oxygen vacancy (V_O) in amorphous indium gallium zinc oxide with In:Ga:Zn = 2:1:3, 162-atom supercell, sample 7
functional: HSE06 hybrid DFT
remark: a learned potential made the glass; not checked against measurements
Em (long-range, from the deepest site), q = +2: 1.49 eV

vacant O site in low-density amorphous InGaZnO₄ (mass density 4.75 g/cm³), 168-atom supercell, sample 1
functional: r2SCAN meta-GGA
remark: a learned potential made the glass; not checked against measurements
Em (long-range, from the deepest site), q = +2: 1.43 eV